We ran ωB97X-D3(BJ) on the first-order saddle point on the gas-phase protolysis pathway from WH(O)2Cl + H2 to WH2(O)2 + HCl (via the spin-singlet route) and found that its W···Cl separation in the bond undergoing cleavage is 2.66 Å, its breaking-bond W-Cl MBO is 0.47, its interatomic distance of the H–H bond undergoing cleavage is 1.18 Å, its breaking-bond H-H bond order (Mayer) is 0.24, its forming W–H bond length is 1.81 Å and its BO_Mayer(W–H) of the forming bond is 0.66.